First-principles data

Hf6InN [R-3] | HSE (remark: doubtful: it includes the strain energy of another functional's geometry) | formation energy from the elements: -0.5 eV atom⁻¹
TiIr5 [Cmmm, No. 65] | GGA-PBEsol (remark: without LO-TO splitting) | highest Γ-point phonon frequency: 267 1/cm
NbPd6Zn [P4/mmm, No. 123], neutral Va_Zn, 32 atoms per supercell | MS1 | DOS within ~0.4 eV of EF: 0.629 states/eV per atom
BaCoTaO5 [C2/c, No. 15], (110) surface plane, film 10.6 angstroms in thickness | r²SCAN | calculated band-gap energy: 0.8 eV
TaCo3 [I4/mmm, No. 139] | r²SCAN | DOS within ~0.4 eV of EF: 0.863 states/eV per atom | spin polarization ratio near the Fermi energy: -65.10 % | highest spin moment of any atom: 1.258 μB
ScCuHfS4 [Imma, No. 74], Cl_S (next to 1 Cu, 1 Hf and 2 Sc), 1 of 16 replaced | HSE (remark: doubtful: it includes the strain energy of another functional's geometry) | energy of substitution: 0.2 eV
In3Al2As4Sb [Imm2, No. 44], (010) surface plane, film 8.5 angstroms in thickness | WC | calculated direct band gap: 0.866 eV
MoPt3 [Pmmm, No. 47], (110) surface plane, film 4.5 angstroms in thickness | MS-B86bl | calculated band-gap energy: 0.0 eV